parallel two-layer stack with GaSe (AbbA sites) below and ZrSe$_{2}$ (CaB sites) above, sites lettered from the bottom, anions in capitals, strained to a common lattice / rev-vdW-DF2 (remark: not checked against measurements; sensitive to the choice of valence shells) / ΔE$_{stack}$ (reference: AbbA BcA): 16.08 meV per unit cell / interlayer spacing d (between the facing atomic planes): 3.178 Å